Cu2GaBSe4 in I-4, tetragonal; AFQMC on the volume (with the RPA's size correction); B_AFQMC: 86.1 GPa; AFQMC equilibrium volume: 19.14 Å³ per atom; relative AFQMC correction to the equilibrium volume: -0.8 %